1. reaction Si(GeH3)(OH)2-H + F⁻ (Si-H cleavage, aqueous, SiGe cluster model), plus 3 explicit H2O, etchant conc. 1 M, proceeding associatively on a path other than the lowest found: DLPNO-CCSD(T)/CBS//B3LYP-D4 plus ωB97M-V/SMD solvation (remark: this method missed its lab check) ΔG‡ at 25 °C (maximum rise in G from the reactants or any prior minimum) 86.1 kJ/mol
2. aqueous reaction Si(NH2)3-NHSiF3 + HF2⁻ (Si–N scission, SiN_x cluster model), 3 additional explicit water molecules, 1 M etchant, associative mechanism: r2SCAN-D4/SMD//B3LYP-D4 (remark: this method missed its lab check; probably overstates the barrier, as another protonated group would leave first; ωB97M-V's Si-N barriers are far below those from measured etch rates) ΔG‡ at 25 °C (maximum rise in G from the reactants or any prior minimum) 74.2 kJ/mol, lg(k/s⁻¹) per bond from Eyring theory at 25 °C and c(etchant) = 1 mol/L -0.2
3. the aqueous cleavage of the Si-N bond of Si(NH2)2(OH)-NHSiH3 (a cluster model of silicon nitride) by H2O2 (keeping its O-O bond), 3 further explicit waters, etchant at 1 mol/L, associative path: ωB97M-V/SMD//B3LYP-D4 (remark: this method missed its lab check; ωB97M-V's Si-N barriers are far below those from measured etch rates) ΔG‡ at 25 °C (maximum rise in G from the reactants or any prior minimum) 63.5 kJ/mol, lg(k/s⁻¹) per bond from Eyring theory at 25 °C and c(etchant) = 1 mol/L 1.7, log_10 of the per-bond second-order Eyring rate constant (M⁻¹ s⁻¹) at 25 °C in the dilute limit 1.7
4. HCl-mediated Ga–Sb bond scission in the GaSb model cluster GaCl2(H2O)-SbH2 in water, +3 explicit H2O, [preassociated etchant] = 1 M, direct path, no adduct, not the lowest found: ωB97M-V/SMD//B3LYP-D4 (remark: this method missed its lab check; the metal has fewer neighbors than in many solids, so may react far more easily than its film; the metal may hold too few waters; ωB97M-V's barriers on metals are below measured ones) ΔG‡ at 25 °C (maximum rise in G from the reactants or any prior minimum) 73.8 kJ/mol